Simulation summary

As moving along the O-Si⁴⁺-O linkage at the boundary of SiO₂ with (111)-oriented silicon (structure D, around site 29, 153° and 148° Si-O-Si bridges)
functional: PET-MAD (a learned potential)
formation energy (reference: atom in c-Si): 4.48 eV
E_final − E_initial for the jump: -0.420 eV

amorphous Ti₀.₅₀(Si,Ge)0.50 contact to Si₀.₅Ge₀.₅ with Ge replaced by S at film site 1 (neighbouring atoms 1 Ti, 3 Ge and 1 Si, sample 1)
functional: r2SCAN (VASP, relaxed)
segregation energy E_seg from the bulk: -1.53 eV
electron SBH shift: 0.0536 eV
excess volume introduced by the dopant: 6.47 Å³

As for Si in plane 4 (site 2, with 4 Si as neighbours) at a contact of amorphous Ti0.50Si0.50 on Si, sample 11
functional: a tunnelling model on r2SCAN (VASP, unrelaxed)
common logarithm of the specific contact resistance ρc in Ω·cm²: -9.48

a-Ti₀.₅₀Si₀.₅₀/Si (contact sample 14, dopant: Sb_Si, plane 5, site 1, NN: 4 Si)
functional: a tunnelling model on r2SCAN (VASP, relaxed, spin orbit: False)
common logarithm of the specific contact resistance ρc in Ω·cm²: -9.57

Σ = 7 (123) CSL boundary in molybdenum with both its loose-site atom and its tight-site atom missing
functional: PET-MAD (a learned potential)
E_seg per defect: -2.64 eV
grain boundary excess energy: 1.76 J m⁻²
excess volume per unit area: 0.127 Å

O on Al–Pd–Al(111) under +2% strain
functional: PET-MAD (a learned potential)
adsorption energy ΔE_O at θ = 1/4 ML: -5.39 eV
differential O adsorption energy from 1/4 to 1/2 ML: -5.65 eV
differential O chemisorption energy (1/2 → 1 ML): -6.39 eV
O–surface stretching frequency at 1/4 ML: 354 cm-1

(101̄5) ruthenium grain boundary decorated with C in interstitial void 2 and on the loosely packed Ru site plus S on the tightly packed Ru site
functional: LDA (SIESTA, unrelaxed, minimal basis)
specific resistance γR: 0.5896 fΩ m²

Si hopping along O-Si⁴⁺-O at a Si(111)/SiO2 interface, model A (around 28: Si-O-Si 148° and 127°) at -1.0% strain
functional: PET-MAD (a learned potential)
formation energy (reference: atom in c-Si): 2.99 eV
hopping barrier: 2.12 eV

As substituting for Si in the amorphous Ti₀.₅₀(Si,Ge)0.50 contact film on Si₀.₅Ge₀.₅ (site 7 with 7 Ti, 2 Ge and 1 Si neighbors, wide sample 3)
functional: a tunnelling model on HSE06 + spin-orbit coupling
common logarithm of the specific contact resistance ρc in Ω·cm²: -8.80

O2 on a monolayer of Pt on Pd(111), with oxygen at 3/8 ML, beside the pair
functional: PET-MAD (a learned potential)
O₂ dissociation barrier height: 0.11 eV
energy change on dissociative chemisorption of O₂: -1.29 eV

O₂ on an Os monolayer on Ni(111) under +7% strain with 3/4 ML of preadsorbed O
functional: BEEF-vdW (Quantum ESPRESSO)
O₂ dissociation barrier height: 0.84 eV
energy change on dissociative chemisorption of O₂: -2.41 eV

a-Hf₀.₅₀Si₀.₅₀/Si (contact sample 4, dopant: Sn_Si, plane 4, site 1, NN: 4 Si)
functional: a tunnelling model on r2SCAN (VASP, relaxed)
common logarithm of the specific contact resistance ρc in Ω·cm²: -9.33

In_Si in the film at the a-Ti₀.₅₀(Si,Ge)0.50/Si₀.₅Ge₀.₅ interface (sample 11, site 1, coordination: 2 Ge, 2 Si)
functional: PET-MAD (a learned potential, unrelaxed)
segregation energy E_seg from the bulk: -0.228 eV

O/Tc(0001) system at an applied strain of +9%
functional: PET-MAD (a learned potential)
adsorption energy ΔE_O at θ = 1/4 ML: -4.86 eV
differential O adsorption energy from 1/4 to 1/2 ML: -4.53 eV
differential O chemisorption energy (1/2 → 1 ML): -4.05 eV
O–surface stretching frequency at 1/4 ML: 449 cm-1

a Σ7(123) grain boundary in Rh with H in hole 1 and H for its roomy atom and P for its tight atom
functional: PET-MAD (a learned potential)
E_seg per defect: -0.668 eV
grain boundary excess energy: 0.0906 J m⁻²
excess volume per unit area: 0.727 Å

the insertion of AlF into H3Sn-OH
functional: HSE06 (PySCF)
BE of the complex: 71.06 kJ mol⁻¹
activation barrier for insertion: -54.58 kJ mol⁻¹
energy change of the reaction: -219.63 kJ mol⁻¹